Computed values

| Compound | Space group | Theory | Result |
|---|---|---|---|
| CuMo12O48Zn11 | P1 | r2SCAN | enthalpy of formation -1.95 eV/atom |
| H7OsRb3 | P42/mnm | r2SCAN | binding energy per atom relative to free atoms (SOC included) 2.73 eV/atom |